Zn2AuGaTe4 [I-42m, no. 121], (102) facet
functional: DFT (r2SCAN)
ionization potential: 5.22 eV

NaCdBS3 [Cc, no. 9], wavelength: 1550
functional: at 1550 nm, r2SCAN carried to HSE06's gap by Miller's rule
largest phase-matched effective d at 1550 nm: 13.75 pm/V
phase-matched d²/n³ at 1550 nm: 17.81 pm²/V²
powder's d at 1550 nm: 9.98 pm/V
largest d for like polarisations at 1550 nm: 19.32 pm/V

Bi2Mo3Te3 [C2/m, no. 12], (401) facet
functional: r2SCAN+rVV10
remark: perhaps lowered by a distortion
surface energy: 0.31 J/m²

CsHgGaTe3 [C2/c, no. 15]
functional: r2SCAN+rVV10
volume: 37.9 Å³ per atom

Mg3Zr9C2N10 [P-3m1]
functional: DFT-PBEsol
energy of formation: -1.59 eV per atom

BaMgCdBiSb [P2/m, no. 10]
functional: DFT (r2SCAN)
volume: 33.5 Å³ per atom

CsPrGaPS2 [Cmcm, no. 63], (010) facet
functional: r2SCAN+rVV10
surface energy: 0.34 J/m²

CaRh2O4 [Pnma, no. 62]
functional: DFT (r2SCAN)
bulk modulus: 203 GPa

ZnP8Te [P2_1/m, no. 11]
functional: r2SCAN+rVV10
energy of formation: -0.06 eV per atom

Be4SeS3 [P-43m, no. 215], (331) facet
functional: r2SCAN+rVV10
surface energy: 1.06 J/m²

LiInTe2 [Pmc2_1, no. 26]
functional: DFT (r2SCAN)
electronic permittivity: 6.39

K6MgBr8 [Fm-3m, no. 225]
functional: a fit to the RPA's screening (on r2SCAN's bands)
inverse range of the screening: 1.17 Å⁻¹

KNaAl2Bi2Sb6 [Pmn21]
functional: hybrid DFT (HSE06)
computed least direct gap: 0.66 eV

Pt2HfO6 [Pnnm, no. 58], temperature: 300
functional: Boltzmann equation in r2SCAN
mean lattice thermal conductivity at 300 K by the Boltzmann equation in r2SCAN: 30.01 W/(m K)
lattice thermal conductivity in its worst direction at 300 K by the Boltzmann equation in r2SCAN: 18.67 W/(m K)
ratio of the best direction's lattice thermal conductivity to the worst's at 300 K by the Boltzmann equation in r2SCAN: 2.59
mean width of the phonons, as a share of their frequency, at 300 K by the Boltzmann equation in r2SCAN: 0.83 %
share of the lattice thermal conductivity that is tunnelling between modes at 300 K by the Boltzmann equation in r2SCAN: 1.29 %

WSeS [R3m], carriers: holes
functional: a thermal average over PBEsol's bands (fitted to HSE06's, with spin-orbit coupling)
holes' conductivity mass on HSE06's bands: 0.590 mₑ

Na2LiTaNb2O6 [P-6m2]
functional: DFT (r2SCAN)
net moment: 0.00 μB per atom

Pt2Au4In [I4/mmm]
functional: G₀W₀@r2SCAN
lifetime of electrons at 2 eV by G0W0: 16.7 fs
inelastic mean free path of electrons at 2 eV by G0W0: 21.1 nm
inelastic mean free path of electrons at 5 eV by G0W0: 3.9 nm
lifetime of holes at 2 eV by G0W0: 11.8 fs
inelastic mean free path of holes at 2 eV by G0W0: 2.7 nm

Ba3YRuO6 [R-3c, no. 167]
functional: DFT (r2SCAN)
bulk modulus: 108 GPa

AlSi3C3N [P3m1, no. 156], treated as non-magnetic
functional: DFT (r2SCAN)
computed least direct gap: 3.49 eV

Mg7Ga3Sb3S7 [Pmm2, no. 25]
functional: DFT (r2SCAN)
volume: 24.6 Å³ per atom

HfTa2As2Se [P-6m2, no. 187], (10-13) facet
functional: DFT (r2SCAN)
surface energy: 1.58 J/m²

Hf2Ti5N9 [C2/m], double counting: following, bands: r2scan, kelvin: 600, wavelength: 5000
functional: r2SCAN+DMFT at 600 K with no U on the anions, paramagnetic, from the conductivity under 0.5 eV
plasma energy of the conductivity under 0.5 eV by DMFT: 2.35 eV

SnSb2Te4 [P6_3mc, no. 186]
functional: r2SCAN+rVV10
energy of formation: -0.17 eV per atom
experimental value: SnSb2Te4 (R-3m): formation enthalpy -140.4 kJ/mol (298 K, EMF)

MoSeS [P-3m1, no. 164]
functional: r2SCAN+D4
volume: 19.4 Å³ per atom